## TiNbGe2Si2 [C2, #5]
DFT-PBEsol results
density: 6.362 g/cm³
average nearest-neighbor distance: 2.577 Å
lattice constant a: 4.876 Å
lattice parameter b: 8.426 Å
cell length c: 4.984 Å
angle between the a and c axes of the conventional cell: 119.3 deg

## lithium tantalum niobium oxide (Li2TaNbO6) [Fm-3m, #225]
PET-OMat-S (machine-learned potential) results
average volume per atom: 13 Å³/atom